crystal; symmetry; system; method; Ru–Al nearest-neighbour bond length for charge +2 [Å]; Ru–Al nearest-neighbour bond length for charge +1 [Å]; Ru–Al nearest-neighbour bond length for charge 0 [Å]; Ru–P nearest-neighbour bond length for charge -1 [Å]; Ru–P nearest-neighbour bond length for charge -2 [Å]
cubic ordered Ga₀.₇₅Al₀.₂₅P; P-43m; interstitial ruthenium, ordered phase of the alloy; HSE06 hybrid DFT; 2.52; 2.49; 2.46; 2.44; 2.47